a mean-field microkinetic model on optB88-vdW//rev-vdW-DF2 (worse than guessing on published processes) gives thermal ALD of CuAl on Al/Cu-terminated η2-CuAl(001) (axes b < c < a) from [Cu(iPr-amd)]2, then Al(CH3)3 (doses: 10 Pa for 2 s then 100 Pa for 10 s, with 5 s purges, iPr-amd: N,N'-diisopropylacetamidinate) (remark: this model missed its lab check; growth from the precursor alone may be false; the precursor already loosens a ligand as it lands; the model has no sink for the precursor's carbon, so any that stays limits growth; saturation is unsure, as dense layers rebuild the surface; no growth of CuAl, with solid C favoured; that may be false, as this functional puts deposition too far uphill) a net Al atom uptake per ALD cycle at 200 °C of 0.00 atoms/nm² and a net Cu atom uptake per ALD cycle at 200 °C of 0.00 atoms/nm².
a mean-field microkinetic model on RPBE//rev-vdW-DF2 (worse than guessing on published processes) predicts that thermal ALD of CuAl2 on Al/Cu-terminated θ-CuAl2(101) from Cu(P(CH3)3)Cp, then AlH3(N(CH3)3) (doses: 10 Pa for 2 s then 100 Pa for 10 s, with 5 s purges) (remark: this model missed its lab check; the precursor already loosens a ligand as it lands; the model has no sink for the precursor's carbon, so any that stays limits growth; saturation is unsure, as dense layers rebuild the surface; the cycles deposit an excess of the co-reactant's metal, off the film's composition; the amount may depend on the film's assumed reach; the co-reactant alone keeps depositing its own metal) has a net Al atom uptake per ALD cycle at 100 °C of 88 atoms/nm², a net Cu atom uptake per ALD cycle at 100 °C of 24 atoms/nm², a net Al atom uptake per ALD cycle at 200 °C of 2000 atoms/nm², a net Cu atom uptake per ALD cycle at 200 °C of 25 atoms/nm², a net Al atom uptake per ALD cycle at 300 °C of 1800 atoms/nm² and a net Cu atom uptake per ALD cycle at 300 °C of 15 atoms/nm².
a mean-field microkinetic model on RPBE//rev-vdW-DF2 (worse than guessing on published processes) gives thermal ALD of Ni2Al3 on Al-terminated Ni2Al3(10-11) from Ni(iPr-amd)2, then AlCl3, then H2 (doses: 10 Pa for 2 s then 100 Pa for 10 s then 100 Pa for 10 s, with 5 s purges, iPr-amd: N,N'-diisopropylacetamidinate) (remark: this model missed its lab check; the precursor already loosens a ligand as it lands; the model has no sink for the precursor's carbon, so any that stays limits growth; saturation is unsure, as dense layers rebuild the surface; no growth of Ni2Al3, with solid AlN favoured; that may be false, as this functional puts deposition too far uphill) a net Al atom uptake per ALD cycle at 100 °C of 0.00 atoms/nm², a net Ni atom uptake per ALD cycle at 100 °C of 0.0050 atoms/nm², a net Al atom uptake per ALD cycle at 200 °C of 0.00 atoms/nm² and a net Ni atom uptake per ALD cycle at 200 °C of 0.00 atoms/nm².